Simulation summary

crystal  symmetry  functional  result
tetragonal Cs<sub>5</sub>Cd<sub>4</sub>As<sub>2</sub>Te<sub>2</sub>Br<sub>3</sub>  P4/mmm  r2SCAN  bulk modulus B<sub>0</sub> 19 GPa
tetragonal LiSrCuGeSe<sub>4</sub>  I-4  HSEsol  calculated band-gap energy 1.53 eV